Simulation summary

[HISS] diamond cubic Si (Fd-3m), Ge on Si's site next to Se on Si's site, net spin 1 μB at charge +1 and 0 μB at charge 0 (remark: such values missed their lab check): emission linewidth at 0 K for electron capture by the +1 charge state = 0.06 eV, PL FWHM (0 K, hole capture, initial charge 0) = 0.06 eV
[HISS] m-hafnium(IV) oxide, interstitial W (W(i)), net spin 1 μB at charge +1 and 0 μB at charge 0 (remark: the spin is unsure; the host also self-traps holes; such values missed their lab check): PL FWHM (0 K, hole capture, initial charge 0) = 0.48 eV
[HISS] β-gallium sesquioxide (C2/m), Sn-vacancy pair (SnGa–VO), on the Ga site with 4 O neighbours at a mean 1.84 Å and the O site with 3 Ga neighbours at a mean 1.91 Å, net spin 1 μB at charge +2 and 0 μB at charge +1, in a metastable form at charge +2 (remark: one charge is never the lowest (negative U); the pair isn't bound at some charges; such values missed their lab check): emission linewidth at 0 K for electron capture by the +2 charge state = 0.51 eV
[DD-r2SCAN] 3C-SiC (F-43m), Cu on Si's site, net spin 3 μB at charge 0 and 2 μB at charge -1 (remark: the spin is unsure; such values missed their lab check): PL FWHM (0 K, hole capture, initial charge -1) = 0.32 eV
[DD-r2SCAN] baddeleyite (zirconium(IV) oxide), interstitial C (C(i)), net spin 1 μB at charge +1 and 0 μB at charge 0 (remark: one charge is never the lowest (negative U); the host also self-traps holes; such values missed their lab check): PL FWHM (0 K, hole capture, initial charge 0) = 0.66 eV
[HISS] cubic diamond (carbon), As-vacancy pair (AsC–VC), net spin 1 μB at charge 0 and 0 μB at charge -1 (remark: such values missed their lab check): emission linewidth at 0 K for electron capture by the 0 charge state = 0.25 eV